Computed values

MgCl2(10-14), reaction Mg* + 2 Cl* + H2(g) → Mg vacancy + MgHCl(g) + HCl(g) at a top Mg atom (originally bonded to 5 Cl), 1.56 nm² cell; rev-vdW-DF2//r²SCAN+rVV10 (remark: r2SCAN+rVV10 missed its lab check on which materials etch); energy of the overall reaction per atom removed: 4.81 eV
reaction Ir(MeCp)* + O* → Ir(cyclo[C(CH2)CHCHCHCH])* + OH* on Ir(111); r²SCAN+rVV10//rev-vdW-DF2 (remark: the same calculation in rev-vdW-DF2 missed its lab check; the barrier may be too low, as DFT didn't follow the whole path); transition-state energy relative to the separately adsorbed reactants: 1.34 eV